We ran r2SCAN+rVV10 on the reaction Hf-O + NH3 → Hf-NH2 + H-O of one molecule with one Hf-O bond in amorphous phase of Hf2Si2O5N2 (final state, r(Hf–O) = 1.96 Å before reaction, one bond chosen for a low product energy, attacked HfO_6, leaving OHf_2, angle to the bond 147°) (remark: a learned potential made the glass; other bonds change too; the attacked bond doesn't fully break) and found that its Hf(attacked)–O(leaving) distance is 2.16 Å, its Hf–N_mol distance at the attacked Hf is 2.25 Å, its N(molecule)–H(transferred) distance is 4.07 Å and its distance between the leaving-group oxygen and the transferring hydrogen is 1.03 Å.